Computed values

GeSe, sheet by r²SCAN => min. optical phonon freq. at Γ (imag. as negative) 188.6 cm-1